Computed values

Calculations on HfTaSe4 (P3m1) with r2SCAN+rVV10 yield a shear modulus of 22 GPa and a tensile modulus of 56 GPa.
With r2SCAN meta-GGA, we obtain for Ti2GaGe3 (110) (Amm2, no. 38) a work function Φ of 4.28 eV.
With r2SCAN+rVV10 with HSE06 band edges, we obtain for In2Se3-oct on WS2 a conduction-band offset (In2Se3-oct minus WS2) of -1.45 eV.
With r2SCAN+rVV10, we obtain for Pnma Co2Si(100) on Pnma IrSi(011) a work of interfacial separation of 4.01 J m⁻², a minimum interfacial distance of 2.20 Å and a contact potential difference Φ(Co2Si) − Φ(IrSi) of -0.847 eV.
Calculations on CaLa5S8 (I-4, no. 82) with r2SCAN meta-GGA yield an E_form of -2.48 eV atom⁻¹.
Calculations on Pm-3m SrTiO3(110) on P-4m2 CdZnTe2(100) [zincblende (110)] with r2SCAN+rVV10 with HSE06 band edges yield a valence-band offset (SrTiO3 minus CdZnTe2) of -2.38 eV and a conduction-band offset (SrTiO3 minus CdZnTe2) of -0.575 eV.
Calculations on ScZrN2 (P4/mmm, no. 123) with r2SCAN meta-GGA yield a calculated density of 5.83 g/cc, a formation energy ΔEcp relative to the most competing phases of -7 meV per atom, a cohesive energy of 6.93 eV atom⁻¹ and a Fermi-level density of states of 0.21 per eV per atom.
Calculations on B6P(01-12) covered by TaIr3(110) with r2SCAN+rVV10 with HSE06 band edges (remark: this method failed a lab check: a barrier's change between two metals on one substrate) yield an n-type SBH of 1.44 eV and a p-type SBH of 1.76 eV.
With r2SCAN+rVV10, we obtain for LaFeO3(110) covered by Au(111) a minimum interfacial distance of 2.58 Å and an interface dipole potential step ΔV of 1.38 eV.
With r2SCAN+rVV10 with HSE06 band edges, we obtain for the RbNdO2(0001)/SnO2(100) heterointerface (remark: 4f levels left out) a valence-band offset (RbNdO2 minus SnO2) of 2.79 eV and a conduction-band offset (RbNdO2 minus SnO2) of 4.73 eV.
With r2SCAN+rVV10, we obtain for CuInTe2(001) covered by KCl(100) a work of interfacial separation of 0.163 J m⁻², a minimum interfacial distance of 3.35 Å and an interface dipole potential step ΔV of -0.463 eV.
Calculations on Cs2HgO2(001) covered by Sr(0001) with r2SCAN+rVV10 yield a minimum interfacial distance of 2.34 Å and an interface dipole potential step ΔV of 2.65 eV.
Calculations on cubic ZnS(110) covered by ScS(100) with r2SCAN+rVV10 yield a minimum interfacial distance of 2.59 Å and an interface dipole potential step ΔV of -1.45 eV.
With r2SCAN+rVV10 with HSE06 band edges, we obtain for MgS(100) covered by ThN(100) (remark: this method failed a lab check: a barrier's change between two metals on one substrate) an n-type SBH of 1.32 eV and a p-type SBH of 2.51 eV.
With r2SCAN+rVV10, we obtain for SmSI(0001) covered by Au(111) a minimum interfacial distance of 3.18 Å and an interface dipole potential step ΔV of 0.964 eV.
Calculations on ScVO4(101) covered by GaSe(0001) (P63/mmc) with r2SCAN+rVV10 yield a work of interfacial separation of 0.362 J m⁻², a minimum interfacial distance of 2.97 Å and an interface dipole potential step ΔV of -0.163 eV.
With a dielectric-dependent hybrid + spin-orbit coupling, we obtain for PbHfO3/LaScO3 grown on PbHfO3(001) a valence-band offset (PbHfO3 minus LaScO3) of 0.811 eV, a calculated Eg(PbHfO3) of 3.48 eV and a calculated Eg(LaScO3) of 6.09 eV.
Calculations on K2PtCl4(001) covered by BaTe2(112), lattice match 2 with r2SCAN+rVV10 yield a work of interfacial separation of 0.324 J m⁻², a minimum interfacial distance of 3.23 Å and an interface dipole potential step ΔV of 2.37 eV.
With r2SCAN+rVV10, we obtain for La2ZnBi4 (001) (P-4m2, no. 115) a surface energy per unit area of 0.95 J m⁻².
Calculations on Mg3Se2S (Cc, no. 9) with r2SCAN meta-GGA yield a calculated energy band gap of 3.50 eV.
With r2SCAN+rVV10 with HSE06 band edges, we obtain for CaI2(0001) covered by Pt(100), lattice match 2 (remark: this method failed a lab check: a barrier's change between two metals on one substrate) an n-type SBH of 2.42 eV and a p-type SBH of 1.86 eV.
Calculations on Pm-3m BaMoO3(111) on P-3m1 Ho2O2Se(0001) with r2SCAN+rVV10 (remark: this method failed a lab check: work of separation) yield a work of interfacial separation of 1.32 J m⁻².
Calculations on Mg2Sn2Sb3N (C2, no. 5) with r2SCAN meta-GGA yield a calculated density of 4.99 g/cc, a formation energy ΔEcp relative to the most competing phases of 178 meV per atom and a cohesive energy of 2.98 eV atom⁻¹.
Calculations on bilayer InGeTe with r2SCAN+rVV10 (remark: this method failed a lab check: work of separation) yield an interlayer separation energy of 0.254 J m⁻².